DFT results

* KLi₂AcAs₂ (potassium lithium actinium arsenide) (space group C2/m): HSEsol+SOC calculated band gap E_g 1.41 eV
* ZrMoN2 (space group Pmmn): HSE06 calculated band gap E_g 0.00 eV
* intermetallic Mg₆CuZn (space group I4/mmm): HSE06 calculated band gap E_g 0.00 eV
* intermetallic ScTiAl₆ (space group P6̄m2): LDA (VWN) calculated band gap E_g 0.00 eV